With harmonic transition-state theory on rev-vdW-DF2, we obtain for the reaction Rh(hfac)(CO)2* + O* → Rh(CF3C(O)CC(CF3)O)(CO)2* + OH* on Rh(111) precovered with 7.6 O per nm² (1.57 nm² cell, hfac: hexafluoroacetylacetonate) (remark: this method missed its lab check on clean surfaces' barriers; the layer rearranges into a higher form than its reference, and a lower one may exist; the layer has a lower arrangement that the search missed; the barrier may be too high, as the path starts above the reactants' lowest state; the search may have missed a lower arrangement of the layer; may be too fast, as any rise to the separated fragments isn't counted) a log10 of the site-normalized forward rate constant in s⁻¹ at unit coverages, 200 °C of -13.3, a log10 of the site-normalized forward rate constant in s⁻¹ at unit coverages, 300 °C of -8.8 and a log10 of the site-normalized forward rate constant in s⁻¹ at unit coverages, 400 °C of -5.6.

With DD-PBE0 on r2SCAN+rVV10 geometries, we obtain for rock-salt MgO:(Al,N) with 1 Al_Mg and 1 N_O in 16 formula units (lowest-energy configuration found, relaxed to zero stress, space group I4mm) (remark: not checked against measurements) a theoretical band gap Eg of 6.62 eV.

With DFT-r2SCAN, we obtain for the carbon-strontium pair (C_O–Sr_Hf) in hafnium dioxide (HfO2) (#29) (charge -1, at a 3-fold site of O, C1 symmetry, local vibrational mode: the 2nd highest of 2, an asymmetric Hf-C-Hf stretch) (remark: may lie within the host's longitudinal optical band) a mode kinetic energy fraction on the defect C of 0.52, a fraction of the mode's kinetic energy on a nearby O atom (larger contribution of 2 such atoms) of 0.09, a fraction of the mode's kinetic energy on one O atom 1.47 Å from the defect C atom of 0.09 and a fractional contribution of a nearby oxygen atom to the kinetic energy of the mode (lesser of 2 such contributions) of 0.06.

Calculations on the Pd_n cluster (n = 4) on a clean wurtzite ZnO(10-10) slab (minimum-energy piled-up or vertical arrangement) with r2SCAN+rVV10 yield a min. d(Pd–Pd), intracluster of 2.48 Å, a minimum distance to surface O atoms of 2.15 Å, a Bader net charge on the supported cluster (positive = electron-deficient) of 0.19 e, a net Hirshfeld spin moment of the cluster of 1.9 μB and a cluster–support adhesion energy, E_adh (gas-phase cluster fixed in the adsorbed geometry as reference, positive for binding) of 4.92 eV.

With r2SCAN on HSE06 geometries, we obtain for substitutional cadmium on the gallium site in wurtzite gallium(III) nitride (#186) (charge 0, spin 1/2, about Cs symmetry, nucleus: Ga with 4 N at 1.92 to 1.96 Å, 5.17 Å from the atom with the most spin, mean of 2 alike) (remark: the isotropic part lacks core polarization; in a test radical the isotropic part was over 25% off the all-electron value) a Fermi contact term for ⁶⁹Ga of -20.4 MHz and a Ga-69 dipolar hyperfine constant A_dip (A∥ = A_iso + 2A_dip) of 2.50 MHz.

With DFT-PBEsol, we obtain for a 5-atom niobium nucleus on clean θ-TaN(0001) (Ta-terminated) (best structure from the search, no reaction with the substrate) (remark: the same calculation in r2SCAN+rVV10 missed its lab check; the program warned about an electronic state) an Eb = (E_slab + n E_atom − E_cluster/slab)/n of 7.31 eV.

With ωB97M-V/SMD//B3LYP-D4 with no outer waters, we obtain for [Ce(C6H6O7)(H2O)6]+ in aqueous media (capped square antiprismatic, doublet, ligand bound by 1 alcohol OH and 2 carboxyl O, protonated at carboxyl O and coordinated alcohol O; ligand, in any protonation state: citrate) a partial charge on Ce from IAO population analysis of 1.41 e, a net IAO charge of the citrate ligand of -1.29 e, an IAO charge per coordinated H2O (avg.) of 0.15 e, a maximum hydrogen IAO charge of 0.434 e and a Ce atomic spin density of 1.01.

Calculations on the reaction O-Zr(NEtMe)3* + H2 → O-ZrH(NEtMe)2* + HNEtMe (co-reactant's ligand exchange; following O-H* + Zr(NEtMe)4 → O-Zr(NEtMe)3* + HNEtMe; the grafted Zr is bonded to one O and one OH of the surface) on α-cristobalite SiO2(101) with 4.9 single silanols per nm² (1.63 nm² cell) with r2SCAN+rVV10 (remark: charges from the smooth valence density) yield a QTAIM charge on the reacting Zr atom at the transition state of 2.41 e and a QTAIM charge on the reacting N atom at the transition state of -1.22 e.